Calculated properties

CuAu5Zn4 (P4/mmm) / r2SCAN / L* (CIELAB colour): 86 / CIELAB a* (+ red, − green): 7 / b*: 5 / C*: 9
NbIrCuAl (F-43m), 193Ir Mössbauer spectrum / r2SCAN / Ir Mössbauer shift δ (w.r.t. Ir metal): 1.33 mm/s / electric quadrupole splitting at the iridium nucleus: 0.00 mm/s
RbPdAuCl6 (Cm) / r2SCAN+rVV10 / average QTAIM charge of Rb: 0.86 e / average QTAIM charge of Pd: 0.66 e / average QTAIM charge of Au: 0.80 e / average QTAIM charge of Cl: -0.39 e
SrZnCrP₂O₈ (P1̄, #2) / r2SCAN+U / E_f: -2.59 eV atom⁻¹
C₉H₁₀CeNO₁₂ (P1̄, #2) / r2SCAN+rVV10 / computed VBM–CBM gap: 0.49 eV
Zn₆Zr₂Mg (P6/mmm, #191) / r2SCAN / interband contribution to ε_2 at 3 eV: 14 / interband contribution to ε_2 at 5 eV: 10
AgYAs₂ (Pnma, #62) / r2SCAN / L* (CIELAB colour): 76 / CIELAB a* (+ red, − green): -3 / b*: 3 / C*: 4
C₁₀H₁₀Cl₂N₂S₂Zn (C2/c, #15) / r2SCAN+rVV10 / energy above the convex hull: 202 meV atom⁻¹ / atomization energy per atom: 4.67 eV atom⁻¹ / calculated density: 1.83 g/cm^3